Compound	Space group	System	Theory	Remark	Result	experiment
a-Al2O3 with an OH site density of 7.2 sites/nm²	-	reaction PCl3 → PCl2(HO)* + Cl* (in which its P-Cl bond parts, with what it took from the surface in brackets), 1.11 nm² periodic slab, gas held at 10 Pa	transition-state theory on rev-vdW-DF2//r2SCAN+rVV10	this method missed its lab check on sticking probabilities; a product has no bond to the surface, and might desorb; includes a surface proton's move; no saddle was found; one patch of a glass that a learned potential made; the product can fall back, so it assumes a further step that takes 1 s; the slab has a lower form	log10 of the net rate per site in s⁻¹, ignoring competing reactions (150 °C) 0.8; log10 of the net rate per site in s⁻¹, ignoring competing reactions (250 °C) -1.8; log10 of the net rate per site in s⁻¹, ignoring competing reactions (350 °C) -3.5; log10 of the net rate per site in s⁻¹, ignoring competing reactions (450 °C) -4.7	-
gas-phase dissociative electron attachment e⁻ + InH2(NMe2) → InH(NMe2) + H⁻	-	-	B2GP-PLYP-D3(BJ)//ωB97X-D3(BJ)	not checked against measurements	thermochemical threshold energy at 0 K 2.46 eV	-
hexagonal Os	P63/mmc	I2 stacking fault on (0001), 2% biaxial compressive strain in the plane	RPBE on r2SCAN geometries	not checked against measurements	fault energy 625 mJ/m²	-
bare (111) face of copper	-	reaction [C5H4N]* + Ru(dmbd)(CO)3 → [C5H4N]Ru(dmbd)(CO)2* + CO (Ru(dmbd)(CO)3 = tricarbonyl(2,3-dimethylbutadiene)ruthenium) at a full inhibitor layer of pyridine (bound by pyridine → C5H4N* + ½ H2; 4.7 per nm²), less one molecule per cell,, 1.48 nm² periodic slab, gas held at 10 Pa	transition-state theory on optB88-vdW//r2SCAN+rVV10	not checked against measurements; from a constrained structure, not a true saddle; the final products' energy is unknown; with estimated vibrations	log10 of the net rate per site in s⁻¹, ignoring competing reactions (150 °C) -37.7; log10 of the net rate per site in s⁻¹, ignoring competing reactions (250 °C) -31.2; log10 of the net rate per site in s⁻¹, ignoring competing reactions (350 °C) -26.7	-
silicon (100) surface (2×1) whose dimers each carry one hydrogen atom and one OH group, with all the groups on the same side of the row	-	C atom (in C4F5; bonded to 2 F and C; 1.1 Å above the adsorbate-free surface's top heavy atom) of reacted hexafluorobutadiene (split into C4F5 (on Si) and F (on Si)), adsorbed at a surface density of 0.85 × 10¹⁴ per cm²	HSE06 ΔSCF on r2SCAN+rVV10 geometries	its lab check passed, but had no case like this; other products may be lower; less sure, as electrons probably drifted into a level that the hole pulls down	core-level C 1s binding energy (from the vacuum level of the adsorbate-free surface, calibrated to one measured line) 293.82 eV	-
reaction Mo(CO)6(g) + Si2Cl6(g) + 3 H2(g) → MoSi2(s) + 6 CO(g) + 6 HCl(g)	-	-	r2SCAN+rVV10//rev-vdW-DF2	this method missed its lab check, putting depositions too far uphill	electronic reaction energy 8.34 eV; reaction free energy with each gas at 1 bar (200 °C) 3.17 eV; reaction free energy with each gas at 1 bar (300 °C) 2.17 eV; reaction free energy with each gas at 1 bar (400 °C) 1.18 eV	-
hydroxylated monoclinic HfO2(-111), with 2.3 terminal OH and 2.3 bridging OH per nm²	-	I atom (bonded to C, and to Hf of the surface) of intact adsorbed EtI, coverage 0.76 per nm²	r2SCAN+rVV10	-	bond length I-C 2.18 Å; bond length I-Hf (to the surface) 3.20 Å; height above the adsorbate-free surface's top heavy atom 1.5 Å	-
orthorhombic Hf0.5Zr0.5O2 capacitor with W(001) electrodes and 6.0 excess oxygen atoms per nm²	-	O atom (bonded to 1 Hf at 2.09 Å and 2 W at 2.09 to 2.14 Å; 1.4 Å outside the electrode's outer plane that the polarization points away from) in a stack	LAK ΔSCF on r2SCAN geometries	atoms' shifts narrowly missed their lab check; one small model of the interface; the stack has a lower, rebuilt form; the oxide's binding energies are probably too high	core-level O 1s binding energy (from the Fermi level, calibrated to one measured line) 530.22 eV	-
zinc-blende GaP	F-43m	substitutional Co on the Ga site, 1 × 10^20 defects per cm^3, each with charge -1 and 3 unpaired electrons, no phonon scattering by free carriers	PBEsol (partly with r2SCAN force constants) + T-matrix and Boltzmann transport	the same calculation in r2SCAN missed its lab check on dopants that give free carriers; leaves out scattering by the defect's spin or reorientation; the change in the bonds probably reaches beyond the atoms calculated	mean phonon-defect scattering rate from the mass change alone (0.5 THz) 0.00027 ns⁻¹; mean phonon-defect scattering rate from the mass change alone (1 THz) 0.0048 ns⁻¹; mean phonon-defect scattering rate from the mass change alone (1.5 THz) 0.032 ns⁻¹; mean phonon-defect scattering rate from the mass change alone (2 THz) 0.16 ns⁻¹; mean phonon-defect scattering rate from the mass change alone (3 THz) 2.7 ns⁻¹	-
thermal ALD, film: IrAl, starting surface: IrAl(110), mixed Al/Ir termination, pulse sequence: IrCl(CO)3, AlI3, H2	-	doses: 10 Pa for 2 s then 100 Pa for 10 s then 100 Pa for 10 s, with 5 s purges	a mean-field microkinetic model on RPBE//rev-vdW-DF2 (worse than guessing on published processes)	this model missed its lab check; growth from the precursor alone may be false; the model has no sink for the precursor's carbon, so any that stays limits growth; saturation is unsure, as dense layers rebuild the surface; a dose's limit may be the assumed depth at some temperatures	lowest temperature of the ALD window (scanned from 50 to 400 °C) 150 °C	-
adsorbate-free Ru (0001) facet	-	surface Ru atom (bonded to 9 Ru, and to Cl of the adsorbate; level with the adsorbate-free surface's top heavy atom) beside intact adsorbed SiMe3Cl, adsorbed at a surface density of 0.99 × 10¹⁴ per cm²	r2SCAN ΔSCF on r2SCAN+rVV10 geometries	its lab check passed, but had no case like this; at best metastable, as a reacted form is lower	core-level Ru 3d5/2 binding energy (from the Fermi level, calibrated to one measured line) 279.72 eV; core-level Ru 3d5/2 binding-energy shift (relative to the substrate's own line) -0.28 eV; initial-state part of the Ru 3d5/2 shift (relative to the substrate's own line) -0.23 eV; final-state (screening) part of the Ru 3d5/2 shift (relative to the substrate's own line) -0.05 eV	-
a bilayer of α-In2Se3-type Ga2S3 (fourfold side up) on α-In2Se3-type Ga2S3 (fourfold side down) sliding from AbBcA BaCcB to AbBcA CbAaC stacking	-	sites lettered from the bottom, anions in capitals	DFT-LDA	the same calculation in r2SCAN+rVV10 missed its lab check	width of a shear domain wall (Frenkel-Kontorova model) 4.06 nm	-
a-InGaZnO (In:Ga:Zn = 4:1:1)	-	O atom (of a hydroxyl; neighbours Zn at 1.99 Å (which has 5 O), Ga at 2.07 Å (5 O), In at 2.24 Å (6 O); H at 1.025 Å; 1.03 Å from the defect) at interstitial H (charge +1; as a hydroxyl; nearest metals Zn at 2.3 Å, In at 2.6 Å, Ga at 2.7 Å, In at 2.7 Å and In at 2.9 Å)	LAK with a full core hole on r2SCAN geometries	such values missed their lab check; a learned potential made the glass; includes a lasting rearrangement of the glass	shift of the onset of the O K-edge absorption (relative to the same atom without the defect) 1.22 eV; shift of the centroid of the O K-edge absorption (relative to the same atom without the defect) 0.78 eV	-
4H-SiC (P63mc) with In on 2.08% of the C sites (1.0×10²¹ cm⁻³)	-	periodic array of neutral dopants, site beside 4 Si (hexagonal), at the undoped r2SCAN lattice, site symmetry 3m, no spin-orbit coupling	HSE06 on r2SCAN geometries	not checked against measurements; another form is close in energy, and other methods may prefer it	shift on doping of the lowest level into which the valence band edge splits (majority spin) -0.192 eV; spectral weight of the lowest level into which the valence band edge splits (majority spin) 78 %; shift on doping of the second-lowest level into which the valence band edge splits (majority spin) 1.296 eV; spectral weight of the second-lowest level into which the valence band edge splits (majority spin) 15 %	-
wurtzite AlN with Ge on 6.25% of the cation sites and compensating vacancies on 2.08% of the cation sites	-	stress-free, one quasi-random Al44Ge3N48 cell	DFT (PBEsol)	not checked against measurements	lattice constant a 3.118 Å; lattice constant c 4.990 Å	-
cubic NiSi2(310) surface	Fm-3m	-	optB88-vdW//rev-vdW-DF2	not checked against measurements	work function 4.94 eV	NiSi2 (Fm-3m): work function = 5.03 eV
W_Ni substitutional defect 0.7 Å beneath the Ni-terminated (100) surface of δ-Ni2Si	-	b < a < c setting	r2SCAN+rVV10 on rescaled rev-vdW-DF2 geometries	the same calculation in rev-vdW-DF2 missed its lab check on pure metals; the clean slab may be magnetic	substitution energy (W taken from solid W, Ni returned to ferromagnetic solid Ni) 2.32 eV	-
bare Si0.5Ge0.5(100), with buckled dimers (p(2×2))	-	O atom (bonded to H and C) of intact adsorbed acetic acid, coverage 0.82 per nm²	PBEsol ΔSCF on r2SCAN+rVV10 geometries	not checked against measurements; one random arrangement of the alloy; less sure, as electrons probably drifted into a level that the hole pulls down	core-level O 1s binding-energy shift (relative to O bonded to H and C in gaseous AcOH) -1.29 eV	-
surface reaction AlH(CH3)2Br* + TaBr4* ⟶ Ta(CH3)Br4* + AlH(CH3)Br* on the Al-terminated Al3Ta(110) slab	-	-	harmonic transition-state theory on r2SCAN+rVV10//rev-vdW-DF2	the same calculation in rev-vdW-DF2 missed its lab check on barriers; a lower path, on which other bonds change too, may exist; only an estimate, as no saddle converged	log10 of the forward rate constant in s⁻¹ (200 °C, per site at unit coverages) -9.9; log10 of the forward rate constant in s⁻¹ (300 °C, per site at unit coverages) -6.2; log10 of the forward rate constant in s⁻¹ (400 °C, per site at unit coverages) -3.6; log10 of the backward rate constant in s⁻¹ (300 °C, per site at unit coverages) -2.7	-
[Ni(NH3)3(H2O)3]²⁺(aq) + NH3(aq) ⇌ [Ni(NH3)4(H2O)2]²⁺(aq) + H2O	-	-	PBE0-D3(BJ)/SMD//B3LYP-D4 with 12 explicit outer waters	the same calculation in ωB97M-V/SMD missed its lab check; the method's mean absolute error on like measurements is 2.2 log units	log10 of the binding constant at 25 °C 2.1	-
pre-reaction complex for the gas-phase abstraction reaction HfCl4 + SiCl3 → HfCl3 + SiCl4	-	spin-1/2 state	PBE0-D3(BJ)//ωB97X-D3(BJ)	not checked against measurements; strong spin-orbit coupling is left out	enthalpy at 298 K relative to the separated reactants -25.1 kJ/mol	-
bare TiN(100) surface	-	reaction [C2H3O2]* + Mo(MeCp)(CO)2(NO) → [C2H3O2]Mo(MeCp)(CO)(NO)* + CO (Mo(MeCp)(CO)2(NO) = dicarbonyl(methylcyclopentadienyl)(nitrosyl)molybdenum) at a full inhibitor layer of acetic acid (bound by AcOH → C2H3O2* + ½ H2; 5.6 per nm²), 1.78 nm² periodic slab, gas held at 10 Pa	transition-state theory on rev-vdW-DF2//r2SCAN+rVV10	not checked against measurements; a higher saddle may lie on the way; an unconfirmed saddle; its electronic state is in doubt; other bonds change too; with estimated vibrations	Arrhenius activation energy of the reaction from the adsorbed state (250 °C) 2.32 eV; log10 of the rate constant of the reaction from the adsorbed state in s⁻¹ (250 °C) -11.9	-
Ta in place of Hf paired with N in place of O at the 180° domain wall on (010) in polar orthorhombic (Pca21) HfO2	-	Pbca-type DW (tetragonal-mode reversal, no polar-layer shift), charge state 0, complex at (0, 0, 0) and (0.25, -0.25, -0.25) of the nonpolar parent, 3-coordinate O site, 53 Å² of DW per complex, DW migration with O crossing the cation plane	PBEsol on r2SCAN+rVV10 geometries	not checked against measurements	barrier for the wall to step through the defect (easier direction) 0.819 eV; barrier for the wall to step through the defect (harder direction) 1.150 eV; highest overall climb for the wall to pass the defect (easier direction) 0.819 eV; highest overall climb for the wall to pass the defect (harder direction) 1.198 eV; barrier for the same area of wall without the defect 0.806 eV	-
the reaction SiClI3* → SiI3* + Cl* on Si-terminated C54-TiSi2(111)	-	-	harmonic transition-state theory on RPBE//rev-vdW-DF2	only an estimate, as no saddle converged; the reactant is unbound in this method, so this means little	log10 of the forward rate constant in s⁻¹ (200 °C) 7.9; log10 of the forward rate constant in s⁻¹ (300 °C) 8.7; log10 of the forward rate constant in s⁻¹ (400 °C) 9.2	-
LiNbO3	R3c	LiNbO3-type structure, in shear on (0001) along [1-100], other stresses relaxed	r2SCAN meta-GGA	-	stiffness of the softest long-wavelength acoustic wave (at 14% shear strain) 5.6 GPa	-
B in the Σ = 5 (310) symmetric tilt boundary of fcc Ir, tilt axis [001]	-	interstitial segregant, 1.07 atoms/nm² of boundary	LAK + Landauer transport	the same calculation in r2SCAN missed its lab check on pure metals' clean boundaries; may not be converged	specific resistance added to the clean boundary's -0.001 fΩ m²; specific resistance 0.819 fΩ m²; mean electron reflection probability 62.2 %; Landauer conductance per area 0.7604 ×10¹⁵ S/m²	-
cubic W	Im-3m	Mn on W's site at the 1/2⟨111⟩ edge dislocation, b = 1/2⟨111⟩, ξ ∥ ⟨112⟩, (110) glide plane, defect repeated periodically every 7.7 Å along the line	r2SCAN on PBEsol geometries	this method missed its lab check; relaxed with another moment than this method's	binding energy to the dislocation (positive if they attract) 1.00 eV	-
heavily doped InGaZnO4 (R3m) in which 3.1×10²¹ boron atoms per cm³ replace 25% of the indium atoms	-	gallium and zinc occupying different crystal layers, neutral dopant superlattice, r2SCAN cell parameters of the undoped host, site symmetry m (Cs), SOC excluded	TASK on r2SCAN geometries	the same calculation in HSE06 missed its lab check; the host is distorted throughout the cell	calculated change in the band gap on doping (between the host-like band edges) 0.201 eV	-
ZnInGaO4	R3m	P on In's site, ordered model, charge +2, no free-carrier scattering, averaged over directions	r2SCAN + T-matrix and Boltzmann transport	this method missed its lab check on dopants that give free carriers; the defect's scattering is probably a little low; the real, disordered material conducts heat much less well	lattice thermal conductivity at 300 K (1e17 defects/cm³) 24.8 W/(m K); lattice thermal conductivity at 300 K (1e18 defects/cm³) 24.7 W/(m K); lattice thermal conductivity at 300 K (1e19 defects/cm³) 24.0 W/(m K); lattice thermal conductivity at 300 K (1e20 defects/cm³) 20.1 W/(m K); lattice thermal conductivity at 300 K (1e21 defects/cm³) 11.4 W/(m K)	-
Gd/Nb co-doped tetragonal ZrO2 (P42/nmc) with 12.5% Gd and 12.5% Nb on the cation sites	-	zero stress, one Zr24Gd4Nb4O64 special quasirandom structure (SQS)	HSE06 hybrid DFT	not checked against measurements; 4f levels left out	calculated band gap (counting any defect levels) 4.97 eV	-
one H2O molecule on free-standing monolayer 1H-WSe2 with two Se vacancies, one in each face and as close as they can be	-	at the bottom of the physisorption potential well	r2SCAN+rVV10	the molecule can also react with the sheet	largest displacement of an atom of the sheet 0.01 Å; net spin moment 0.00 μB	-
clean Ru(0001) vs. SiOCH modelled as methylated a-SiO2 with 2.8 Si-CH3/nm² and 1.4 OH/nm²	-	initial uptake of bis(cyclopentadienyl)ruthenium after the inhibitor acetylacetone (enol) (100 Pa; a full layer wherever it stays), under 10 Pa of precursor	transition-state theory on rev-vdW-DF2//r2SCAN+rVV10 (no better than guessing on published processes)	this method missed its lab check on sticking probabilities; first steps on ideal surfaces, not a film's selectivity; one patch of a glass that a learned potential made; the slab may have a lower form; this approach missed its lab check on selectivity; uptake on Ru(0001) may be too high; uptake on SiOCH may be too low	log10 of the uptake rate on Ru(0001) over that on SiOCH (150 °C) 10.8; log10 of the uptake rate on Ru(0001) over that on SiOCH (250 °C) 7.8; log10 of the uptake rate on Ru(0001) over that on SiOCH (350 °C) 6.0	-